Compound	Case	Method	Remark	log10(kf/s⁻¹) with zero-point energy correction at 125 °C	log10(kf/s⁻¹) with zero-point energy correction at 400 °C
Ga dangling bond with two As and one O back-bond near the Al2O3/cation-terminated In0.5Ga0.5As(001) interface	0.5 Å into the In0.5Ga0.5As from interface 1, the upper cation-terminated (001) face of In0.5Ga0.5As against Al2O3, total charge 0, reaction: Ga-H → bare Ga + H on a nearby anion	RPBE + transition-state theory with a kT/h prefactor	one path at one site in one model; not checked against measurements	-0.8	5.1